Calculated properties

Compound	Symmetry	Case	Theory	Density of states N(E) averaged over approximately EF ± 0.2 eV [states/eV per atom]
Sr₂InSn	Fm3̄m, cubic	(110) surface plane, d_slab = 8.5 Å	vdW-DF-cx	0.638
TaSnSe₂	P6₃/mmc, hexagonal	(112̄0) surface plane, d_slab = 5.1 Å	v2-sregTM	0.543
Nb3As2P	Imm2	(010) surface, 15.2 Å film	vdW-DF-cx	0.475
YAgSn	-	thin (101̄0)-oriented layer, t ≈ 8 Å, outermost Ag atoms replaced with Zn	vdW-DF-C09	0.643
Sc₂Cu₂Bi	P4/mbm, tetragonal	-	r²SCAN	0.376
LaY₄Au₅	-	thin (110)-oriented layer, t ≈ 10 Å, outermost Au atoms replaced with Cu	HSEsol	0.736
TiCoPtGa	I4̄m2, tetragonal	(100) surface plane, d_slab = 9.6 Å	r²SCAN	0.650
Sr₂IrO₃	Immm, orthorhombic	(100) surface plane, d_slab = 3.6 Å	r2SCAN+D3(BJ)	0.458